| compound | space group | system | functional | remark | electron affinity (EA) [eV] |
|---|---|---|---|---|---|
| CdHg2Se2Te | Cmc21 | (110) surface, 13.2 Å film | r²SCAN | - | 4.60 |
| ScOI | - | S substituting for O (site 2 of 2) in a sheet, 1 in 8 | r²SCAN | doubtful | 3.88 |
| Zn₃Hg₂Se₃Te₂ | Cm | (010) surface, slab thickness = 6.3 Å | N12-SX | - | 3.56 |
| CsHO | Pnma | (110) surface, slab thickness = 9.2 Å | r²SCAN+rVV10 | - | 0.53 |
| Zn₂CdS₃ | Cc | (010) surface, slab thickness = 17.6 Å | SOGGA | - | 4.07 |
| AgInSe2 | Pna21 | (010) surface, 4.3 Å film | optB86b-vdW | - | 4.12 |
| rhombohedral CrCl3 | R-3 | sheet, 1 layer | r²SCAN+rVV10 | - | 4.89 |
| MgS | P42/mnm | (001) surface, 10.2 Å film | r²SCAN | - | 2.57 |
| Cd4ZnSSe4 | R3m | (11-20) surface, 6.3 Å film | r²SCAN | - | 3.94 |
| CdTl₂GeSe₄ | I-42m | (001) surface, slab thickness = 6.7 Å | HSE06 | - | 5.20 |
| SrH₂S₂ | P-3m1 | nanosheet, 4 ML | HSEsol | - | 1.21 |
| FeLiCl₄ | I-4 | (100) surface, slab thickness = 11.1 Å | LDA | - | 6.60 |
| IrCuK₂H₆ | P-3m1 | (11-20) surface, slab thickness = 8.4 Å | LDA | - | 2.57 |
| Rb₅Cl₄I | C2/m | (010) surface, slab thickness = 9.4 Å | HSE12 | - | 1.16 |
| LaBiO2Te | I4mm | (100) surface, 8.1 Å film | HSE06 | - | 2.11 |
| In₅PAsSb₃ | Imm2 | (010) surface, slab thickness = 6.7 Å | optPBE-vdW | - | 4.57 |
| BeGeN₂ | Pna2₁ | (100) surface, slab thickness = 12.9 Å | WC | - | 3.95 |
| RhSbSe₄ | C2/m | nanosheet, 4 ML | r²SCAN | - | 4.88 |
| SrCaGe | F-43m | (110) surface, 13.0 Å film | r²SCAN | - | 2.81 |
| SnPbSTe | P2₁/m | (010) surface, slab thickness = 6.5 Å | HSE12 | - | 3.76 |
| HgLiFrSe₂ | I-4m2 | (100) surface, slab thickness = 6.6 Å | PBEsol | - | 3.49 |
| HgAg₂GeTe₄ | I-42m | (100) surface, slab thickness = 6.3 Å | r²SCAN | - | 4.23 |
| Y₂CN₂O₂ | P-3m1 | (11-20) surface, slab thickness = 9.2 Å | PBEsol | - | 1.49 |
| InBi₃Te₆ | Cmc2₁ | (010) surface, slab thickness = 7.6 Å | HISS | - | 4.24 |
| HgCd₄S₄Se | Imm2 | (010) surface, slab thickness = 4.2 Å | HISS | - | 3.55 |
| lithium azide (LiN₃) | - | (010) surface, slab thickness = 8.2 Å | PBEsol | - | 2.07 |
| C₂N₂H₅Cl | Cmc2₁ | nanosheet, 3 ML | TASK | doubtful | 3.43 |
| Sr₂SiO₄ | Fddd | (010) surface, slab thickness = 7.6 Å | PBEsol | - | 2.70 |
| Ga₃As₂Sb | Cmc2₁ | (110) surface, slab thickness = 4.0 Å | LDA | - | 3.79 |
| NiRb₂Cl₅ | I4mm | (100) surface, slab thickness = 10.5 Å | r²SCAN+rVV10 | - | 6.06 |
| ZnLi₂SiS₄ | I-4 | (100) surface, slab thickness = 5.5 Å | HSE06 | - | 2.61 |
| Bi₂AlGa | I-42d | (110) surface, slab thickness = 9.0 Å | PBEsol | - | 3.84 |